Calculated properties

Within r²SCAN with HSE06 band edges, Mg on Al's site in Ca3Al2P4 (C2/c) is found to have an acceptor level (0/-1) above E_v of 0.02 eV and an acceptor level (0/-1) below E_c of 1.91 eV.
Cd vacancy in MgCd2ZnSe4 (I-4) (site 2c at 0 0.5 0.25) was studied in r²SCAN+rVV10 with HSE06 band edges, where its double acceptor level (-1/-2) above E_v equals 1.28 eV and its double acceptor level (-1/-2) below E_c equals 0.94 eV.
Within HSE06, H(i) in orthorhombic BaSbO2Cl (Cmcm) is found to have a transition level (+1/-1) above E_v of 2.56 eV and a transition level (+1/-1) below E_c of 1.42 eV.
Within PBE0, the (S(O) + Na(i)) complex in quartz (silicon dioxide) (P3221) is found to have an acceptor level (0/-1) above E_v of 5.93 eV.
Within HSE06, the (V(Al) + H(i)) complex in sapphire (aluminum oxide) (remark: the host may rearrange around v_Al–H_i(+2); the host may rearrange around v_Al–H_i(+1)) is found to have a double donor level (+2/+1) above E_v of 0.70 eV and a double donor level (+2/+1) below E_c of 7.40 eV.
Within DD-RSH-CAM, V(O) in monoclinic Sr3B6O11F2 (P21) (site at 0.31 0.02 0.69, multiplicity 2, Wyckoff letter a) (remark: further charges may be stable) is found to have a transition level (+2/0) above E_v of 5.58 eV and a transition level (+2/0) below E_c of 4.25 eV.
F(O) in O3-NaRhO2 was studied in r²SCAN with HSE06 band edges, where its donor level (+1/0) above E_v equals 1.80 eV, its donor level (+1/0) below E_c equals 1.42 eV, its acceptor level (0/-1) above E_v equals 2.30 eV and its acceptor level (0/-1) below E_c equals 0.92 eV.
Mn(In) in tetragonal InPS4 (I-4) was studied in r²SCAN with HSE06 band edges, where its donor level (+1/0) above E_v equals 0.31 eV, its donor level (+1/0) below E_c equals 3.19 eV, its acceptor level (0/-1) above E_v equals 1.19 eV and its acceptor level (0/-1) below E_c equals 2.30 eV.
Within HSE06, Cr(Mg) in spinel Er2MgSe4 (remark: 4f levels left out) is found to have a donor level (+1/0) above E_v of 0.34 eV, a donor level (+1/0) below E_c of 1.85 eV, an acceptor level (0/-1) above E_v of 1.87 eV and an acceptor level (0/-1) below E_c of 0.31 eV.
Within r²SCAN with HSE06 band edges, Cl(Se) in cubic ruthenium diselenide (Pa-3) is found to have a donor level (+1/0) above E_v of 1.18 eV and a donor level (+1/0) below E_c of 0.08 eV.
V(Al) in tetragonal silver mercury aluminum telluride (AgHg2AlTe4) (I-42m) was studied in r²SCAN+rVV10 with HSE06 band edges, where its donor level (+1/0) above E_v equals 0.18 eV, its donor level (+1/0) below E_c equals 0.78 eV, its acceptor level (0/-1) above E_v equals 0.24 eV, its acceptor level (0/-1) below E_c equals 0.73 eV, its double acceptor level (-1/-2) above E_v equals 0.38 eV and its double acceptor level (-1/-2) below E_c equals 0.58 eV.
In(Zn) in orthorhombic zinc indium aluminum oxide (ZnInAlO4) (Cmcm) was studied in HSE06, where its donor level (+1/0) above E_v equals 3.30 eV and its donor level (+1/0) below E_c equals 0.03 eV.
Within HSE06, F on O's site next to interstitial N in monoclinic HfO2 (P21/c) (remark: F_O–N_i(-2) can rearrange into a lower defect; F_O–N_i can rearrange into a lower defect; at or just beyond a band edge in HSE06) is found to have a transition level (-2/-4) above E_v of 5.78 eV and a transition level (-2/-4) below E_c of -0.10 eV.
Within r²SCAN with HSE06 band edges, Cl on O's site in SnGe3O8 (Immm) (site 4j at 0.5 0 0.31) (remark: further charges may be stable) is found to have a donor level (+1/0) above E_v of 3.26 eV and a donor level (+1/0) below E_c of 0.02 eV.
Within HSE06, O vacancy in CaZrGeO5 (P-1) (site 2i at 0.07 0.66 0.87) (remark: further charges may be stable) is found to have a transition level (+2/0) above E_v of 2.83 eV and a transition level (+2/0) below E_c of 2.83 eV.
Within HSE06, V(Si) in α-silicon nitride (direct coordinates 0.08 0.51 0, Wyckoff symbol 6c) (remark: further charges may be stable) is found to have a triple donor level (+3/+2) above E_v of 0.70 eV, a triple donor level (+3/+2) below E_c of 5.43 eV, a transition level (+2/0) above E_v of 1.35 eV, a transition level (+2/0) below E_c of 4.78 eV, an acceptor level (0/-1) above E_v of 1.43 eV and an acceptor level (0/-1) below E_c of 4.71 eV.